Calculated properties

When a Sc substitutional on Mg (Sc_{Mg}) in Mg3CdTe4 [P-43m] (atomically ordered alloy) is calculated with HSE (remark: this method missed its lab check on levels), the emission width at 300 K (hole capture at charge 0) is 0.28 eV.
When an extra Au atom in organosilicate glass (SiCOH) with CH2 as a quarter of its bridges (charge -1, Fermi level at mid-gap, mean over cells' lowest sites) is calculated with r²SCAN (remark: not checked against measurements; the glass is a bond-switching model), the solution energy (against bulk Au) is 2.47 eV and the solution energy (against a free Au atom) is -0.96 eV.
When Pt(MeCp)Me3 adsorbed on chlorinated rutile TiO2(110), with 2.6 terminal Cl and 2.6 bridging Cl per nm² (molecular adsorption, coverage 0.87 nm⁻²) is calculated with RPBE-D3//r²SCAN+rVV10 (remark: not checked against measurements; depends on the slab's thickness), the adsorption energy (negative if bound) is -0.91 eV.
When the O atom (of those within 4 Å) whose 1s level changes most at an O vacancy (charge 0) in amorphous In-Ga-Zn oxide (In:Ga:Zn = 1:4:1) is calculated with HSE06 on r²SCAN geometries (remark: such values missed their lab check; a learned potential made the glass; some sites may ionize in a larger cell; some sites include a lasting rearrangement of the glass), the size of the quadrupole coupling C_Q of ¹⁷O (mean over 32 sites) is 4.62 MHz, the size of the quadrupole coupling C_Q of ¹⁷O (lowest of 32 sites) is 0.96 MHz, the size of the quadrupole coupling C_Q of ¹⁷O (highest of 32 sites) is 7.29 MHz, the scatter (1σ) of the size of the quadrupole coupling C_Q of ¹⁷O (over 32 sites) is 1.48 MHz, the size of the quadrupole coupling C_Q of ¹⁷O (mean over the 8 sites where it's bonded to 3 Ga) is 5.20 MHz and the size of the quadrupole coupling C_Q of ¹⁷O (mean over the 8 sites where it's bonded to 1 In and 2 Ga) is 5.22 MHz.